Computed values

| compound | symmetry | case | method | result |
|---|---|---|---|---|
| rhombohedral Ti$_2$AlC | R$\bar{3}$m | - | hybrid DFT (HSE06) | density of states within about 0.2 eV of the Fermi level 0.245 states/eV per atom; mean Fermi velocity 5.626 10⁵ m/s |
| Ge2SiC | P-4m2 | +1.5% uniaxial strain along [110] | GFN1-xTB (tight binding) | density of states within about 0.2 eV of the Fermi level 0.092 states/eV per atom; energy relative to the unstrained cell 1.175 meV/atom; uniaxial stress, positive in tension 1.435 GPa |
| orthorhombic Mo$_3$Cr | Immm | +1% biaxial strain in the (001) plane | r²SCAN+rVV10 | density of states within about 0.2 eV of the Fermi level 0.620 states/eV per atom; mean Fermi velocity 6.339 10⁵ m/s |
| orthorhombic SrCu | Cmcm | - | DFT (PBEsol) | density of states within about 0.2 eV of the Fermi level 0.551 states/eV per atom; mean Fermi velocity 5.470 10⁵ m/s; Drude plasma energy (mean over directions) 4.312 eV; resistivity times mean free path, ρλ (mean over directions) 16.05 10⁻¹⁶ Ω m² |
| monoclinic Mg$_2$Rh | C2/c | - | DFT-LDA | density of states within about 0.2 eV of the Fermi level 0.446 states/eV per atom |
| trigonal Ti$_2$NbAl$_3$ | P$\bar{3}$m1 | - | WC | density of states within about 0.2 eV of the Fermi level 0.671 states/eV per atom |
| hexagonal Ti$_2$Ag$_2$InGa | P$\bar{6}$m2 | - | optB88-vdW | density of states within about 0.2 eV of the Fermi level 0.947 states/eV per atom |
| tetragonal PtHg$_2$Zn$_3$ | P4/mmm | - | hybrid DFT (HSE06) | density of states within about 0.2 eV of the Fermi level 0.245 states/eV per atom |
| tetragonal VMo$_5$Al$_2$ | P$\bar{4}$m2 | - | DFT (r2SCAN) | density of states within about 0.2 eV of the Fermi level 0.325 states/eV per atom |
| trigonal CaIrRhO$_6$ | P312 | on the lattice of BaIrRhO6 | MS-PBEl | density of states within about 0.2 eV of the Fermi level 0.575 states/eV per atom; spin polarisation near the Fermi level 68.58 %; largest spin moment on one atom 0.862 μB |
| Ir | - | - | DFT-LDA | density of states within about 0.2 eV of the Fermi level 0.878 states/eV per atom; mean Fermi velocity 8.220 10⁵ m/s |
| MoCu2Al | P4mm | - | rSCAN | density of states within about 0.2 eV of the Fermi level 0.382 states/eV per atom; mean Fermi velocity 5.442 10⁵ m/s |
| trigonal HfMoS$_3$Te | P3m1 | - | rVV10 | density of states within about 0.2 eV of the Fermi level 0.650 states/eV per atom; shear modulus (Hill average) 12.73 GPa; Young's modulus (Hill average) 34.71 GPa; elastic constant C11 86.22 GPa; elastic constant C12 60.99 GPa; elastic constant C13 15.00 GPa |
| tetragonal Pd$_5$ZnP | P4/mmm | - | hybrid DFT (HSE06) | density of states within about 0.2 eV of the Fermi level 0.240 states/eV per atom |
| monoclinic NbW$_3$Al$_4$ | Pm | on the lattice of Ti3NbAl4 | hybrid DFT (HSE06) | density of states within about 0.2 eV of the Fermi level 0.384 states/eV per atom |
| tetragonal CoIn$_2$ | I4/mcm | - | DFT (PBEsol) | density of states within about 0.2 eV of the Fermi level 0.719 states/eV per atom; shear modulus (Hill average) 46.27 GPa; Young's modulus (Hill average) 107.8 GPa; elastic constant C11 135.6 GPa; elastic constant C12 64.10 GPa; elastic constant C13 11.92 GPa |